First-principles data

When Li7Pb2 (space group P-3m1, trigonal) (after r2SCAN structural relaxation) is calculated with PBEsol, the specific Sharvin conductance, (0001) plane is 0.226 ×10¹⁵ S/m², the specific Sharvin conductance, (10-10) plane is 0.348 ×10¹⁵ S/m², the specific Sharvin conductance, (11-20) plane is 0.343 ×10¹⁵ S/m² and the specific Sharvin conductance, (10-11) plane is 0.329 ×10¹⁵ S/m².
When AuSn2 (space group Pbca, orthorhombic) (relaxed using the r2SCAN functional, a the shortest axis and c the longest) is calculated with r2SCAN, the specific Sharvin conductance, (001) plane is 0.237 ×10¹⁵ S/m², the specific Sharvin conductance, (100) plane is 0.306 ×10¹⁵ S/m², the specific Sharvin conductance, (010) plane is 0.302 ×10¹⁵ S/m², the specific Sharvin conductance, (110) plane is 0.306 ×10¹⁵ S/m², the specific Sharvin conductance, (101) plane is 0.296 ×10¹⁵ S/m² and the specific Sharvin conductance, (011) plane is 0.287 ×10¹⁵ S/m².
We ran r2SCAN + SOC on NbSn2 (space group Fddd, orthorhombic) (relaxed using the r2SCAN functional, a the shortest axis and c the longest) and found that its specific Sharvin conductance, (111) plane is 0.352 ×10¹⁵ S/m².
When MoB-type WB (after r2SCAN structural relaxation) is calculated with PBEsol, the specific Sharvin conductance, (001) plane is 0.575 ×10¹⁵ S/m², the specific Sharvin conductance, (100) plane is 0.782 ×10¹⁵ S/m², the specific Sharvin conductance, (110) plane is 0.752 ×10¹⁵ S/m², the specific Sharvin conductance, (101) plane is 0.778 ×10¹⁵ S/m² and the specific Sharvin conductance, (111) plane is 0.751 ×10¹⁵ S/m².
When Li2AgSn (space group F-43m, cubic) is calculated with LAK (remark: not checked against measurements), the specific Sharvin conductance, (001) plane is 0.611 ×10¹⁵ S/m², the specific Sharvin conductance, (110) plane is 0.610 ×10¹⁵ S/m², the specific Sharvin conductance, (111) plane is 0.626 ×10¹⁵ S/m² and the mean ballistic G/A, averaged over all planes is 0.616 ×10¹⁵ S/m².
We ran RPBE on CaPt2Ge2 (space group P4/nmm) (remark: not checked against measurements; the lattice has imaginary phonons at 295 K in one or more functionals) and found that its specific Sharvin conductance, (001) plane is 0.196 ×10¹⁵ S/m², its specific Sharvin conductance, (100) plane is 0.686 ×10¹⁵ S/m², its specific Sharvin conductance, (110) plane is 0.669 ×10¹⁵ S/m², its specific Sharvin conductance, (101) plane is 0.640 ×10¹⁵ S/m², its specific Sharvin conductance, (111) plane is 0.646 ×10¹⁵ S/m² and its mean ballistic G/A, averaged over all planes is 0.555 ×10¹⁵ S/m².
When TiCuGe (space group Pnma, orthorhombic) (r2SCAN cell and atomic positions, with c > a > b) is calculated with r2SCAN, the specific Sharvin conductance, (001) plane is 0.323 ×10¹⁵ S/m², the specific Sharvin conductance, (100) plane is 0.474 ×10¹⁵ S/m², the specific Sharvin conductance, (010) plane is 0.334 ×10¹⁵ S/m², the specific Sharvin conductance, (110) plane is 0.365 ×10¹⁵ S/m², the specific Sharvin conductance, (101) plane is 0.439 ×10¹⁵ S/m² and the specific Sharvin conductance, (011) plane is 0.331 ×10¹⁵ S/m².
We ran PBEsol on Sc3RhC4 (space group Immm) (r2SCAN structure, axes a < b < c) (remark: the lattice has imaginary phonons at 295 K in one or more functionals) and found that its specific Sharvin conductance, (001) plane is 0.135 ×10¹⁵ S/m², its specific Sharvin conductance, (100) plane is 0.523 ×10¹⁵ S/m², its specific Sharvin conductance, (010) plane is 0.563 ×10¹⁵ S/m², its specific Sharvin conductance, (110) plane is 0.525 ×10¹⁵ S/m², its specific Sharvin conductance, (101) plane is 0.507 ×10¹⁵ S/m² and its specific Sharvin conductance, (011) plane is 0.536 ×10¹⁵ S/m².
We ran HSE06 on Mg3TiNi2 (space group Fd-3m) (r2SCAN structure) and found that its specific Sharvin conductance, (001) plane is 0.318 ×10¹⁵ S/m², its specific Sharvin conductance, (110) plane is 0.323 ×10¹⁵ S/m² and its specific Sharvin conductance, (111) plane is 0.333 ×10¹⁵ S/m².
When orthorhombic RhSi is calculated with TASK (remark: not checked against measurements), the specific Sharvin conductance, (111) plane is 0.348 ×10¹⁵ S/m² and the mean ballistic G/A, averaged over all planes is 0.276 ×10¹⁵ S/m².
When C49 HfGe2 (r2SCAN-relaxed structure, c < a < b) is calculated with r2SCAN + SOC, the specific Sharvin conductance, (111) plane is 0.357 ×10¹⁵ S/m².
We ran PBEsol on SrRh6As4 (space group P-6m2, hexagonal) (after r2SCAN structural relaxation) and found that its specific Sharvin conductance, (0001) plane is 0.400 ×10¹⁵ S/m², its specific Sharvin conductance, (10-10) plane is 0.384 ×10¹⁵ S/m², its specific Sharvin conductance, (11-20) plane is 0.395 ×10¹⁵ S/m² and its specific Sharvin conductance, (10-11) plane is 0.393 ×10¹⁵ S/m².
When SrAg2Si2 (space group I4/mmm, tetragonal) (after r2SCAN structural relaxation) is calculated with PBEsol, the specific Sharvin conductance, (001) plane is 0.544 ×10¹⁵ S/m², the specific Sharvin conductance, (100) plane is 0.452 ×10¹⁵ S/m², the specific Sharvin conductance, (110) plane is 0.451 ×10¹⁵ S/m², the specific Sharvin conductance, (101) plane is 0.468 ×10¹⁵ S/m² and the specific Sharvin conductance, (111) plane is 0.456 ×10¹⁵ S/m².
We ran RPBE on CaCu5 (space group P6/mmm, hexagonal) (remark: not checked against measurements) and found that its specific Sharvin conductance, (0001) plane is 0.888 ×10¹⁵ S/m², its specific Sharvin conductance, (10-10) plane is 0.609 ×10¹⁵ S/m², its specific Sharvin conductance, (11-20) plane is 0.624 ×10¹⁵ S/m², its specific Sharvin conductance, (10-11) plane is 0.822 ×10¹⁵ S/m² and its mean ballistic G/A, averaged over all planes is 0.734 ×10¹⁵ S/m².
We ran HSE06 on PtPb4 (space group P4/nbm) (r2SCAN structure) and found that its specific Sharvin conductance, (001) plane is 0.495 ×10¹⁵ S/m², its specific Sharvin conductance, (100) plane is 0.463 ×10¹⁵ S/m², its specific Sharvin conductance, (110) plane is 0.466 ×10¹⁵ S/m², its specific Sharvin conductance, (101) plane is 0.507 ×10¹⁵ S/m² and its specific Sharvin conductance, (111) plane is 0.501 ×10¹⁵ S/m².
We ran r2SCAN on TaNiTe2 (space group Pmna, orthorhombic) (r2SCAN-optimized geometry, lattice parameters a > b > c) (remark: without dispersion, so weakly bound layers or chains may lie too far apart) and found that its specific Sharvin conductance, (001) plane is 0.314 ×10¹⁵ S/m², its specific Sharvin conductance, (100) plane is 0.110 ×10¹⁵ S/m², its specific Sharvin conductance, (010) plane is 0.0794 ×10¹⁵ S/m², its specific Sharvin conductance, (110) plane is 0.106 ×10¹⁵ S/m², its specific Sharvin conductance, (101) plane is 0.267 ×10¹⁵ S/m² and its specific Sharvin conductance, (011) plane is 0.261 ×10¹⁵ S/m².
We ran HSE06 on Y5Ge3C (space group P6_3/mcm, hexagonal) (after r2SCAN structural relaxation) and found that its specific Sharvin conductance, (0001) plane is 0.364 ×10¹⁵ S/m², its specific Sharvin conductance, (10-10) plane is 0.132 ×10¹⁵ S/m², its specific Sharvin conductance, (11-20) plane is 0.132 ×10¹⁵ S/m² and its specific Sharvin conductance, (10-11) plane is 0.293 ×10¹⁵ S/m².
We ran PBEsol on SrNiSi3 (space group I4mm, tetragonal) (after r2SCAN structural relaxation) and found that its specific Sharvin conductance, (001) plane is 0.350 ×10¹⁵ S/m², its specific Sharvin conductance, (100) plane is 0.545 ×10¹⁵ S/m², its specific Sharvin conductance, (110) plane is 0.558 ×10¹⁵ S/m², its specific Sharvin conductance, (101) plane is 0.531 ×10¹⁵ S/m² and its specific Sharvin conductance, (111) plane is 0.549 ×10¹⁵ S/m².
We ran PBEsol on CaF2-type CoSi2 (remark: not checked against measurements) and found that its specific Sharvin conductance, (001) plane is 0.805 ×10¹⁵ S/m², its specific Sharvin conductance, (110) plane is 0.806 ×10¹⁵ S/m², its specific Sharvin conductance, (111) plane is 0.835 ×10¹⁵ S/m² and its mean ballistic G/A, averaged over all planes is 0.814 ×10¹⁵ S/m².
We ran HSE06 on BaRh2B2 (space group I4/mmm, tetragonal) (after r2SCAN structural relaxation) and found that its specific Sharvin conductance, (001) plane is 0.154 ×10¹⁵ S/m², its specific Sharvin conductance, (100) plane is 0.232 ×10¹⁵ S/m², its specific Sharvin conductance, (110) plane is 0.258 ×10¹⁵ S/m², its specific Sharvin conductance, (101) plane is 0.229 ×10¹⁵ S/m² and its specific Sharvin conductance, (111) plane is 0.255 ×10¹⁵ S/m².
When YRh2Si2 (space group I4/mmm, tetragonal) (after r2SCAN structural relaxation) is calculated with PBEsol, the specific Sharvin conductance, (001) plane is 0.595 ×10¹⁵ S/m², the specific Sharvin conductance, (100) plane is 0.437 ×10¹⁵ S/m², the specific Sharvin conductance, (110) plane is 0.425 ×10¹⁵ S/m², the specific Sharvin conductance, (101) plane is 0.462 ×10¹⁵ S/m² and the specific Sharvin conductance, (111) plane is 0.449 ×10¹⁵ S/m².
When SrNb4O6 (space group P4/mmm, tetragonal) (after r2SCAN structural relaxation) is calculated with LAK, the specific Sharvin conductance, (001) plane is 0.0339 ×10¹⁵ S/m², the specific Sharvin conductance, (100) plane is 0.345 ×10¹⁵ S/m², the specific Sharvin conductance, (110) plane is 0.345 ×10¹⁵ S/m², the specific Sharvin conductance, (101) plane is 0.334 ×10¹⁵ S/m² and the specific Sharvin conductance, (111) plane is 0.340 ×10¹⁵ S/m².
We ran HSE06 on LaNi (space group Cmcm, orthorhombic) (DFT-r2SCAN optimised structure, a0 < c0 < b0) and found that its specific Sharvin conductance, (111) plane is 0.674 ×10¹⁵ S/m².
We ran r2SCAN on CaPtGe2 (space group Immm, orthorhombic) (relaxed using the r2SCAN functional, a the shortest axis and c the longest) and found that its specific Sharvin conductance, (001) plane is 0.284 ×10¹⁵ S/m², its specific Sharvin conductance, (100) plane is 0.436 ×10¹⁵ S/m², its specific Sharvin conductance, (010) plane is 0.229 ×10¹⁵ S/m², its specific Sharvin conductance, (110) plane is 0.398 ×10¹⁵ S/m², its specific Sharvin conductance, (101) plane is 0.430 ×10¹⁵ S/m² and its specific Sharvin conductance, (011) plane is 0.250 ×10¹⁵ S/m².